cyclo[CCHCHCHCHCH] adsorbed on Si/Ti-terminated Ti5Si3(0001) by rev-vdW-DF2 (remark: the program warned about an electronic state) -> nearest surface Ti distance from adsorbate C 2.20 angstrom, maximum C-C bond length within the adsorbate 1.44 angstrom